Calculated properties

| Formula | Space group | Functional | Remark | Formation energy from the elements [eV atom⁻¹] | measured |
|---|---|---|---|---|---|
| intermetallic LaAgBi2 | #129 | DFT (r2SCAN) | - | -0.68 | - |
| Ti2PtNiCu2Al2 | #115 | DFT (LDA) | doubtful: it includes the strain energy of another functional's geometry | -0.63 | - |
| strontium copper phosphide (SrCu2P4) | #139 | DFT-PBEsol | - | -0.42 | - |
| calcium yttrium germanide (CaYGe2) | #38 | hybrid DFT (HSE06) | doubtful: it includes the strain energy of another functional's geometry | -0.78 | - |
| barium strontium indium arsenide (Ba2SrIn2As4) | #12 | DFT-PBEsol | - | -0.85 | - |
| InGaY4Sb6 | Cm | MS-B86bl | doubtful: it includes the strain energy of another functional's geometry | -0.54 | - |
| intermetallic NbW3Ni2Al6 | #160 | PET-OMat-S (machine-learned potential) | - | -0.29 | - |
| Cs2Na2Mg4AsP3 | #107 | DFT (LDA) | - | -0.69 | - |
| LaYGaSn | Amm2 | DFT (LDA) | - | -0.73 | - |
| intermetallic La2ZnGa | #25 | BLYP | doubtful: it includes the strain energy of another functional's geometry | -0.42 | - |
| intermetallic Ag2Cu3Zn | #123 | optB88-vdW | - | 0.03 | - |
| gallium aluminum phosphide (GaAl6P7) | #160 | hybrid DFT (HSE06) | doubtful: it includes the strain energy of another functional's geometry | -0.70 | - |
| At2Cl | #5 | rVV10 | - | -0.41 | - |
| gallium aluminum arsenide (GaAl2As3) | #36 | DFT (LDA) | - | -0.41 | - |
| intermetallic Mo3Zn | #223 | hybrid DFT (HSE06) | - | 0.10 | - |
| La6TeS12 | #148 | PET-OMat-S (machine-learned potential) | - | -1.67 | - |
| HgCd4SSe4 | #44 | PET-OMAD-S (machine-learned potential) | - | -0.49 | - |
| HfN | P-62m | TPSS | doubtful: it includes the strain energy of another functional's geometry | -1.56 | HfN (B1, Fm-3m): formation enthalpy -88.2 kcal/mol, or -1.91 eV/atom (298 K) |
| intermetallic Ru2CuZn | #99 | hybrid DFT (HSE06) | - | 0.00 | - |
| intermetallic ZrPtRuZn | #216 | MS-B86bl | - | -0.66 | - |
| WC-type molybdenum mononitride | #187 | DFT (r2SCAN) | - | -0.41 | MoN (phase not stated): formation enthalpy -17 kcal/mol |
| sodium thallium indium chloride (NaTlIn2Cl4) | #10 | DFT (LDA) | doubtful: it includes the strain energy of another functional's geometry | -1.12 | - |
| lithium gallium sulfide (LiGaS2) | #122 | r²SCAN+SOC | - | -1.21 | - |
| intermetallic Mg2NiAl3 | #194 | hybrid DFT (HSE06) | doubtful: it includes the strain energy of another functional's geometry | -0.26 | - |
| yttrium zinc aluminum silicide (Y3ZnAl3Si2) | #189 | r²SCAN+SOC | - | -0.66 | - |
| In3Al4P4As3 | #160 | rMS-RPBEl | doubtful: it includes the strain energy of another functional's geometry | -0.40 | - |
| Mg2Cd3O5 | Imm2 | rev-vdW-DF2 | - | -1.79 | - |
| NaGeNO | #59 | RPA@r²SCAN | - | -0.95 | - |
| RbZn2BO3Cl2 | #155 | hybrid DFT (HSE06) | - | -1.98 | - |
| BaSrAuBi | F-43m | PET-MAD-S 1.6 (machine-learned potential) | - | -1.00 | - |
| silver copper titanium selenide (Ag2Cu2TiSe4) | #121 | DFT-PBEsol | - | -0.45 | - |
| Pt2Si | Fm-3m | MACE-MPA-0 (machine-learned potential) | - | -0.73 | Pt2Si (I4/mmm): formation enthalpy -213 kJ/mol, or -0.737 eV/atom (298 K) |